When a (100) film of MgCdZn4O6 (about 13 Å thick ({001} on the underlying tetragonal axes), with Sn for the outermost Zn) is calculated with HSE06, the ionisation energy is 5.53 eV.
When a 2D slab of TiPtSe$_{4}$ (C2/m) (1 layer thick) is calculated with rVV10, the ionisation energy is 5.46 eV.
We ran LDA on a sheet of HgGaTeI (remark: doubtful) and found that its ionisation energy is 5.69 eV.
We ran HSE06+D3(BJ) on a 2D slab of UNI (P4/nmm) (1 layer thick) and found that its ionisation energy is 4.80 eV.
We ran r2SCAN+D3(BJ) on a sheet of V2Sn3S10 (C2/m) (1 layer) and found that its ionisation energy is 6.53 eV.
When the (110) face of MgCd$_{2}$Se$_{3}$ (C2/m) (11.2 Å thick layer) is calculated with LDA, the ionisation energy is 5.18 eV.
When the (110) face of MnFe$_{2}$F$_{8}$ (I-42m) (10.0 Å thick layer) is calculated with WC (remark: not the ground state), the ionisation energy is 6.83 eV.
We ran HISS on the (010) surface of RhNbO4 (P2/c) (5.7 Å film) and found that its ionisation energy is 8.82 eV.
We ran HSE06 on the (11-20) face of ordered PbSe$_{0.5}$Te$_{0.5}$ (R3m) (8.7 Å thick layer) and found that its ionisation energy is 5.09 eV.
We ran HSE06 on the (010) face of In$_{4}$GaPSb$_{4}$ (Cm) (4.5 Å thick layer) and found that its ionisation energy is 5.29 eV.
When the (110) face of Ge$_{3}$C$_{2}$ (Imm2) (8.1 Å thick layer) is calculated with PBEsol, the ionisation energy is 4.59 eV.
We ran N12-SX on the (100) face of ordered CdS$_{0.5}$Se$_{0.5}$ (Pmmn) (3.9 Å thick layer) (remark: doubtful: this k-mesh is coarse for a metal) and found that its ionisation energy is 5.71 eV.
We ran HISS on the (001) face of Ga$_{2}$GeO$_{5}$ (Cmcm) (14.4 Å thick layer) and found that its ionisation energy is 8.55 eV.
We ran r2SCAN on the (001) surface of LiBa2AlS4 (P21/m) (15.6 Å film) and found that its ionisation energy is 4.34 eV.
We ran r2SCAN on the (100) face of YNiF$_{5}$ (C2/c) (8.1 Å thick layer) (remark: not the ground state) and found that its ionisation energy is 7.54 eV.
We ran r2SCAN on a (10-10) film of LiTl2TiCl6 (about 12 Å thick (on the ordered crystal's own axes)) and found that its ionisation energy is 4.64 eV.
When a (110)-oriented film of TiVO$_{4}$ (~14 Å thick ({112} of the parent tetragonal lattice)) is calculated with HSE06, the ionisation energy is 5.68 eV.
We ran HSE03 on a 2D slab of HfPt$_{2}$S$_{3}$Se$_{3}$ (Cm) (2L) (remark: doubtful) and found that its ionisation energy is 5.94 eV.
We ran HSE06 on the (010) face of ordered K$_{0.6}$Na$_{0.4}$I (Immm) (3.4 Å thick layer) and found that its ionisation energy is 6.33 eV.
We ran N12 on the (100) face of Cd$_{3}$SnSe$_{4}$ (I-42m) (12.5 Å thick layer) and found that its ionisation energy is 5.01 eV.
We ran r2SCAN+rVV10 on the (11-20) face of hexagonal perovskite barium nickelate (11.2 Å thick layer) and found that its ionisation energy is 5.08 eV.
We ran GAM on the (010) face of scrutinyite (lead dioxide) (8.9 Å thick layer) and found that its ionisation energy is 7.12 eV.
When the (001) surface of In2S2Se (C2/c) (14.9 Å film) is calculated with r2SCAN, the ionisation energy is 6.69 eV.
When a sheet of Ta2W2MoS10 is calculated with r2SCAN+rVV10, the ionisation energy is 5.94 eV.